DFT results

Formula; Symmetry; Theory; Highest magnetic moment on any atom [μB]; Magnetization [T]; abs(P(E_F)) [%]; E(lowest non-FM order) − E(FM) [meV per magnetic atom]
niobium cobalt arsenide NbCo2As3; Pnma; r2SCAN+rVV10; 0.72; 0.00; 0.00; -6
calcium iridium oxide CaIr2O5; P42/mnm; r²SCAN; 0.40; 0.22; 35; 4.1